Simulation summary

Calculations on Sc4TiN5 (I4/mmm) with r2SCAN+rVV10 yield a 633 nm reflectivity contrast between light polarizations of 2 points.
With r2SCAN, we obtain for MnCu2S3 (Fdd2) a 633 nm reflectivity contrast between light polarizations of 3 points, an imaginary part of the interband dielectric function averaged over 800–2500 nm of 4.2, an average C_abs/V of a small sphere in water (λ = 700–1350 nm) of 30.8 μm² per μm³ and an average C_abs/V of a small sphere in water (λ = 400–700 nm) of 12.8 μm² per μm³.
Calculations on Bi2La2O7 (Fd-3m) with r2SCAN yield a 633 nm reflectivity contrast between light polarizations of 0 points, an imaginary part of the interband dielectric function averaged over 800–2500 nm of 0.3, an average C_abs/V of a small sphere in water (λ = 700–1350 nm) of 0.77 μm² per μm³ and an average C_abs/V of a small sphere in water (λ = 400–700 nm) of 4.4 μm² per μm³.